Calculated properties

Q: What does transition-state theory on rev-vdW-DF2//r²SCAN+rVV10 give for the reaction C5H13O2Si* + H2O → C5H14O3Si + H* at a full inhibitor layer of trimethoxy(propyl)silane (bound by Si(nPr)(OMe)3 + H* → SiC5H13O2* + CH4O; 2.5 per nm²) on amorphous HfO2 with 6.7 OH per nm² (1.19 nm² cell, gas at 10 Pa) (remark: r2SCAN+rVV10 missed its lab check on layers' densities and losses; a higher saddle may lie on the way; one patch of a glass that a learned potential made; the loss may only thin the layer; with estimated vibrations)?
A: The log10 of the net turnover frequency in s⁻¹ at 150 °C, neglecting competing reactions is -9.6, the log10 of the net turnover frequency in s⁻¹ at 250 °C, neglecting competing reactions is -7.7, the log10 of the net turnover frequency in s⁻¹ at 350 °C, neglecting competing reactions is -6.4 and the log10 of the net turnover frequency in s⁻¹ at 450 °C, neglecting competing reactions is -5.4.

Task: estimate the transition-state theory on rev-vdW-DF2//r²SCAN+rVV10 result for the reaction SiPh(OMe)3 → SiPh(OMe)2* + OMe* (SiPh(OMe)3 = trimethoxy(phenyl)silane) on amorphous Al2O3 with 7.2×10¹⁴ OH/cm² (2.22 nm² slab cell, gas phase at 10 Pa) (remark: this method missed its lab check on sticking probabilities; a product has no bond to the surface, and might desorb; one patch of a glass that a learned potential made; the product can fall back, so it assumes a further step that takes 1 s; the slab has a lower form; with estimated vibrations).
Answer: log10 of the net turnover frequency in s⁻¹ at 150 °C, neglecting competing reactions -5.5, log10 of the net turnover frequency in s⁻¹ at 250 °C, neglecting competing reactions -7.6, log10 of the net turnover frequency in s⁻¹ at 350 °C, neglecting competing reactions -9.1 and log10 of the net turnover frequency in s⁻¹ at 450 °C, neglecting competing reactions -10.1

Task: estimate the transition-state theory on HSE06-D3(BJ)//r²SCAN+rVV10 result for the reaction [C4H9O3P]H* + MoO2Cl2 → [C4H9O3P]MoO2Cl* + HCl at a full inhibitor layer of butylphosphonic acid (bound by BuPO3H2 + OH* → PC4H10O3* + H2O; 3.4 per nm²) on amorphous SiO2 with 4.1×10¹⁴ OH/cm² (1.45 nm² slab cell, gas phase at 10 Pa) (remark: not checked against measurements; a chelated product may be lower; one patch of a glass that a learned potential made; the slab has a lower form; with estimated vibrations).
Answer: log10 of the net turnover frequency in s⁻¹ at 250 °C, neglecting competing reactions 2.8, log10 of the net turnover frequency in s⁻¹ at 400 °C, neglecting competing reactions 2.1 and log10 of the net turnover frequency in s⁻¹ at 550 °C, neglecting competing reactions 1.7

Task: estimate the transition-state theory on rev-vdW-DF2//r²SCAN+rVV10 result for the reaction RuO4 → RuO3* + O* at a full inhibitor layer of HCOOH (bound by HCOOH → CHO2* + ½ H2; 7.6 per nm²) on bare Ru(0001) (1.57 nm² cell, gas at 10 Pa) (remark: not checked against measurements; from a constrained structure, not a true saddle; other bonds change too; the product can fall back, so it assumes a further step that takes 1 s; the top may be a constrained point on the way into the layer; with estimated vibrations).
Answer: log10 of the net turnover frequency in s⁻¹ at 150 °C, neglecting competing reactions -8.2, log10 of the net turnover frequency in s⁻¹ at 250 °C, neglecting competing reactions -9.1 and log10 of the net turnover frequency in s⁻¹ at 350 °C, neglecting competing reactions -9.7

Q: What does transition-state theory on rev-vdW-DF2//r²SCAN+rVV10 give for the reaction [C5H4N]* + Ru(EtCp)2 → EtCp* + [C5H4N]Ru(EtCp)* (Ru(EtCp)2 = bis(ethylcyclopentadienyl)ruthenium) at a full inhibitor layer of pyridine (bound by pyridine → C5H4N* + ½ H2; 4.5 per nm²), less one molecule per cell, on pristine TiN(100) (1.78 nm² slab cell, gas phase at 10 Pa) (remark: not checked against measurements; a structure isn't fully relaxed; from a constrained structure, not a true saddle; its electronic state is in doubt; the final products' energy is unknown; with estimated vibrations)?
A: The log10 of the net turnover frequency in s⁻¹ at 150 °C, neglecting competing reactions is -66.8, the log10 of the net turnover frequency in s⁻¹ at 250 °C, neglecting competing reactions is -54.2 and the log10 of the net turnover frequency in s⁻¹ at 350 °C, neglecting competing reactions is -45.6.

Task: estimate the transition-state theory on optB88-vdW//r²SCAN+rVV10 result for the reaction [C8H17O3P]H* + MoCl5 → [C8H17O3P]MoCl4* + HCl at a full inhibitor layer of octylphosphonic acid (bound by OctPO3H2 + NH2* → PC8H18O3* + NH3; 4.3 per nm²), less one molecule per cell, on NH2/NH-terminated amorphous Si3N4 (4.3 NH2/nm², 4.3 NH/nm²) (1.16 nm² slab cell, gas phase at 10 Pa) (remark: not checked against measurements; a chelated product may be lower; an unconfirmed saddle; its edge-sharing tetrahedra may be unusually reactive; one patch of a glass that a learned potential made; the reference layer relaxed to a lower form; the separated products may be too high; the slab has a lower form; with estimated vibrations).
Answer: log10 of the net turnover frequency in s⁻¹ at 250 °C, neglecting competing reactions -4.4, log10 of the net turnover frequency in s⁻¹ at 400 °C, neglecting competing reactions -3.6 and log10 of the net turnover frequency in s⁻¹ at 550 °C, neglecting competing reactions -3.1

Task: estimate the transition-state theory on optB88-vdW//r²SCAN+rVV10 result for the reaction Ta(NMe2)5 → Ta(NMe2)4* + NMe2* (Ta(NMe2)5 = pentakis(dimethylamido)tantalum) on bare (110) face of tungsten (1.13 nm² slab cell, gas phase at 10 Pa) (remark: r2SCAN+rVV10 missed its lab check on sticking probabilities; the adsorbed molecule has a nearly broken bond).
Answer: log10 of the net turnover frequency in s⁻¹ at 150 °C, neglecting competing reactions 4.1, log10 of the net turnover frequency in s⁻¹ at 250 °C, neglecting competing reactions 4.1, log10 of the net turnover frequency in s⁻¹ at 350 °C, neglecting competing reactions 4.0 and log10 of the net turnover frequency in s⁻¹ at 450 °C, neglecting competing reactions 4.0

Q: What does transition-state theory on r²SCAN+rVV10 give for the reaction HfCl4 → HfCl3* + Cl* at a full inhibitor layer of iodoethane (bound by EtI → C2H5* + I*; 2.7 per nm²), less one molecule per cell, on bare (111) face of copper (1.48 nm² slab cell, gas phase at 10 Pa) (remark: not checked against measurements; the product can fall back, so it assumes a further step that takes 1 s; with estimated vibrations)?
A: The log10 of the net turnover frequency in s⁻¹ at 150 °C, neglecting competing reactions is -1.4, the log10 of the net turnover frequency in s⁻¹ at 250 °C, neglecting competing reactions is -1.3 and the log10 of the net turnover frequency in s⁻¹ at 350 °C, neglecting competing reactions is -2.8.

Q: What does transition-state theory on r²SCAN+rVV10 give for the reaction O-H* + Hf(MeCp)2Me(OMe) → O-Hf(MeCp)2Me* + MeOH (Hf(MeCp)2Me(OMe) = methoxo(methyl)bis(methylcyclopentadienyl)hafnium) on Cu2O(100) with bridging OH at an areal density of 5.6/nm², standing in for copper's native oxide (1.43 nm² slab cell, gas phase at 10 Pa) (remark: this method missed its lab check on sticking probabilities)?
A: The log10 of the net turnover frequency in s⁻¹ at 150 °C, neglecting competing reactions is 3.3, the log10 of the net turnover frequency in s⁻¹ at 250 °C, neglecting competing reactions is 1.9, the log10 of the net turnover frequency in s⁻¹ at 350 °C, neglecting competing reactions is 0.9 and the log10 of the net turnover frequency in s⁻¹ at 450 °C, neglecting competing reactions is 0.2.